Compound; System; Method; Remark; Result
homogeneous gas-phase protolytic reaction between RuClF(CO)₃ and HF producing RuF₂(CO)₃ and HCl; -; CCSD(T)//ωB97X-D3(BJ); the same calculation in ωB97M-V missed its lab check on transition metals' reaction enthalpies; heat of reaction ΔH at 298 K 58.0 kJ/mol
gas-phase reaction Ti(N(CH3)2)4 + SiH3NHSiH3 → Ti(N(SiH3)2)(N(CH3)2)3 + HN(CH3)2; "second reactant: a molecular model of an imide bridge; surface modeled: silicon nitride"; PW6B95-D3(BJ)//ωB97X-D3(BJ); not checked against measurements; heat of reaction ΔH at 298 K -32.0 kJ/mol
insertion channel of the gas-phase SiHCl + WCl₅ reaction leading to W(SiHCl₂)Cl₄; -; r²SCAN-D4//ωB97X-D3(BJ); "the same calculation in ωB97M-V missed its lab check on transition metals' reaction enthalpies; strong spin-orbit coupling is left out; the bond is only partly broken in the product"; heat of reaction ΔH at 298 K -221.0 kJ/mol
the gas-phase protolysis RhCl3 + PH3 → Rh(PH2)Cl2 + HCl; -; PW6B95-D3(BJ)//ωB97X-D3(BJ); "the same calculation in ωB97M-V missed its lab check on transition metals' reaction enthalpies; a ground state's spin is unsure"; heat of reaction ΔH at 298 K -73.2 kJ/mol
gas-phase oxidative addition Ir(hfac)(CO) + N2H4 → Ir(hfac)(NH2)2(CO); hfac: hexafluoroacetylacetonate; ωB97M-V//ωB97X-D3(BJ); this method missed its lab check on transition metals' reaction enthalpies; "heat of reaction ΔH at 298 K -224.0 kJ/mol; molar Gibbs energy change on reaction at 100 °C and a pressure of 1 bar -158.8 kJ/mol; molar Gibbs energy change on reaction at 200 °C and a pressure of 1 bar -141.5 kJ/mol; molar Gibbs energy change on reaction at 300 °C and a pressure of 1 bar -124.5 kJ/mol; molar Gibbs energy change on reaction at 400 °C and a pressure of 1 bar -107.7 kJ/mol"
oxidative addition reaction Cu(acac)(g) + SiH₂Cl₂(g) → Cu(SiH₂Cl)(acac)Cl(g); acac: acetylacetonate; ωB97M-V//ωB97X-D3(BJ); "this method missed its lab check on transition metals' reaction enthalpies; a species has a lower, rearranged form; a species is a high-lying triplet, not what would really form"; "heat of reaction ΔH at 298 K 148.5 kJ/mol; molar Gibbs energy change on reaction at 100 °C and a pressure of 1 bar 198.6 kJ/mol; molar Gibbs energy change on reaction at 200 °C and a pressure of 1 bar 213.8 kJ/mol; molar Gibbs energy change on reaction at 300 °C and a pressure of 1 bar 229.0 kJ/mol; molar Gibbs energy change on reaction at 400 °C and a pressure of 1 bar 244.4 kJ/mol"
homogeneous gas-phase protolytic reaction between Si(OCH₃)(OH)₃ and H₂O producing Si(OH)₄ and CH₃OH; -; r²SCAN-D4//ωB97X-D3(BJ); -; heat of reaction ΔH at 298 K 2.2 kJ/mol
gas-phase abstraction Rh(MeCp)(chd) + NH2 → Rh(cyclo[CH2CHCHCHCHCH])(MeCp) + NH3; chd: 1,3-cyclohexadiene; PW6B95-D3(BJ)//ωB97X-D3(BJ); the same calculation in ωB97M-V missed its lab check on transition metals' reaction enthalpies; heat of reaction ΔH at 298 K -110.9 kJ/mol
the gas-phase protolysis GeH4 + HN(CH3)2 → GeH3N(CH3)2 + H2; -; CCSD(T)//ωB97X-D3(BJ); -; heat of reaction ΔH at 298 K 6.5 kJ/mol
gas-phase abstraction Al(CH3CH(CH3)O)(CH3)2 + H → Al(CH3CH(CH3)O)(CH2)(CH3) + H2; -; PBE0-D3(BJ)//ωB97X-D3(BJ); -; heat of reaction ΔH at 298 K -12.5 kJ/mol
insertion channel of the gas-phase SiHCl + RhH(CO)₄ reaction leading to Rh(SiH₂Cl)(CO)₄; -; ωB97M-V//ωB97X-D3(BJ); this method missed its lab check on transition metals' reaction enthalpies; "heat of reaction ΔH at 298 K -229.3 kJ/mol; molar Gibbs energy change on reaction at 100 °C and a pressure of 1 bar -164.8 kJ/mol; molar Gibbs energy change on reaction at 200 °C and a pressure of 1 bar -146.8 kJ/mol; molar Gibbs energy change on reaction at 300 °C and a pressure of 1 bar -128.7 kJ/mol; molar Gibbs energy change on reaction at 400 °C and a pressure of 1 bar -110.8 kJ/mol"
GaF₃ + CH₃CH(CH₃)OH → Ga(CH₃CH(CH₃)O)F₂ + HF (protonolysis, gas phase); -; CCSD(T)//ωB97X-D3(BJ); -; heat of reaction ΔH at 298 K 5.8 kJ/mol